Calculated properties

According to PET-OMAD-S (machine-learned potential), Ga$_{5}$N$_{2}$As$_{2}$Sb in R3m, No. 160 has a volume of 18.8 Å³ per atom.

According to DFT (PBEsol), CaLa$_{3}$Pt$_{2}$Si$_{2}$ in P$\bar{1}$, No. 2 has a volume of 24.6 Å³ per atom.